First-principles data

At the r2SCAN+rVV10 level, a vacuum-separated HfO2 (010) slab containing 6 cation planes and constructed from the antipolar orthorhombic structure (space group Pbca) (Miller indices based on a 10.0 × 5.2 × 5.0 Å unit cell, relaxed in-plane lattice constants, areas taken before relaxation, unpassivated) (remark: not checked against measurements) shows a spacing between cation layers 1 and 2 (counted from the surface, mean of both faces) of 2.486 Å, a spacing between cation layers 2 and 3 (counted from the surface, mean of both faces) of 2.604 Å and a spacing between cation layers 3 and 4 (counted from the surface, mean of both faces) of 2.598 Å.

At the r2SCAN+rVV10 level, a Pca2_1 Hf0.5Zr0.5O2 (110) slab in vacuum (8 cation layers) (polar axis: c, ordering: alternate Hf and Zr planes, adsorbate loading per face: 1 NH3 per 37 Å²) (remark: not checked against measurements) shows a spacing between cation layers 1 and 2 (counted from the surface, mean of both faces) of 1.462 Å, a spacing between cation layers 2 and 3 (counted from the surface, mean of both faces) of 2.123 Å, a spacing between cation layers 3 and 4 (counted from the surface, mean of both faces) of 1.546 Å and a spacing between cation layers 4 and 5 (counted from the surface, mean of both faces) of 2.079 Å.

According to r2SCAN+rVV10, a Pbcn ZrO2 (011) slab in vacuum (3 cation layers) (clean slab, indexed to a 5.0 × 5.6 × 5.2 Å bulk cell) (remark: not checked against measurements; the Pbcn crystal isn't quite a minimum; the film left that phase as it relaxed, and what it became depends on the search) has a spacing between cation layers 1 and 2 (counted from the surface, mean of both faces) of 1.607 Å.